formula  theory  remark  result
the gas-phase insertion W(CH3)6 + SiCl2 → W(SiCl2CH3)(CH3)5  ωB97M-V//ωB97X-D3(BJ)  this method missed its lab check on transition metals' reaction enthalpies  heat of reaction ΔH at 298 K -219.5 kJ mol⁻¹; molar Gibbs energy change on reaction at 100 °C and a pressure of 1 bar -152.2 kJ mol⁻¹; molar Gibbs energy change on reaction at 200 °C and a pressure of 1 bar -133.7 kJ mol⁻¹; molar Gibbs energy change on reaction at 300 °C and a pressure of 1 bar -115.3 kJ mol⁻¹; molar Gibbs energy change on reaction at 400 °C and a pressure of 1 bar -97.1 kJ mol⁻¹
gas-phase insertion pathway from HfI4 + SiHCl to Hf(SiHClI)I3  ωB97M-V//ωB97X-D3(BJ)  this method missed its lab check on transition metals' reaction enthalpies; the bond is only partly broken in the product  heat of reaction ΔH at 298 K -98.9 kJ mol⁻¹; molar Gibbs energy change on reaction at 100 °C and a pressure of 1 bar -42.3 kJ mol⁻¹; molar Gibbs energy change on reaction at 200 °C and a pressure of 1 bar -26.5 kJ mol⁻¹; molar Gibbs energy change on reaction at 300 °C and a pressure of 1 bar -10.9 kJ mol⁻¹; molar Gibbs energy change on reaction at 400 °C and a pressure of 1 bar 4.7 kJ mol⁻¹
vapor-phase HF addition to RuOF4 producing Ru(OH)F5  ωB97M-V//ωB97X-D3(BJ)  not checked against measurements; spin-contaminated  heat of reaction ΔH at 298 K 82.2 kJ mol⁻¹; molar Gibbs energy change on reaction at 100 °C and a pressure of 1 bar 121.9 kJ mol⁻¹; molar Gibbs energy change on reaction at 200 °C and a pressure of 1 bar 132.4 kJ mol⁻¹; molar Gibbs energy change on reaction at 300 °C and a pressure of 1 bar 142.7 kJ mol⁻¹; molar Gibbs energy change on reaction at 400 °C and a pressure of 1 bar 152.8 kJ mol⁻¹
gas-phase abstraction Ru(C2H5)Cp(CO)2 + F → Ru(CH3CH)Cp(CO)2 + HF  r2SCAN-D4//ωB97X-D3(BJ)  the same calculation in ωB97M-V missed its lab check on transition metals' reaction enthalpies  heat of reaction ΔH at 298 K -172.9 kJ mol⁻¹
the gas-phase protolysis Sn(CH3O)Cl3 + CH3OH → Sn(CH3O)2Cl2 + HCl  PW6B95-D3(BJ)//ωB97X-D3(BJ)  -  heat of reaction ΔH at 298 K 56.7 kJ mol⁻¹
gas-phase abstraction pathway from RhCl(CO)2 + GeH3 to Rh(CO)2 + GeH3Cl  PW6B95-D3(BJ)//ωB97X-D3(BJ)  the same calculation in ωB97M-V missed its lab check on transition metals' reaction enthalpies  heat of reaction ΔH at 298 K -57.3 kJ mol⁻¹
bimolecular gas-phase exchange TaH(CH3)2Cl2 + SiH4 → TaH2(CH3)Cl2 + SiH3CH3  PBE0-D3(BJ)//ωB97X-D3(BJ)  not checked against measurements  heat of reaction ΔH at 298 K 8.1 kJ mol⁻¹
gas-phase ligand exchange CrO2Cl2 + Al(N(CH3)2)3 → CrO2(N(CH3)2)Cl + Al(N(CH3)2)2Cl  PBE0-D3(BJ)//ωB97X-D3(BJ)  not checked against measurements  heat of reaction ΔH at 298 K -110.8 kJ mol⁻¹
gas-phase formation of Zr(OH)3F and HF from Zr(OH)2F2 and H2O by protonolysis  CCSD(T)//ωB97X-D3(BJ)  the same calculation in ωB97M-V missed its lab check on transition metals' reaction enthalpies  heat of reaction ΔH at 298 K 47.4 kJ mol⁻¹
gas-phase formation of Nb(PH2)Cl4 and HCl from NbCl5 and PH3 by protonolysis  CCSD(T)//ωB97X-D3(BJ)  the same calculation in ωB97M-V missed its lab check on transition metals' reaction enthalpies  heat of reaction ΔH at 298 K 59.8 kJ mol⁻¹
bimolecular gas-phase exchange TiH3I + BH3 → TiH4 + BH2I  r2SCAN-D4//ωB97X-D3(BJ)  not checked against measurements  heat of reaction ΔH at 298 K 128.5 kJ mol⁻¹
bimolecular gas-phase exchange Rh(CH3)2Cl + Al(CH3)3 → Rh(CH3)3 + Al(CH3)2Cl  PW6B95-D3(BJ)//ωB97X-D3(BJ)  not checked against measurements  heat of reaction ΔH at 298 K -89.8 kJ mol⁻¹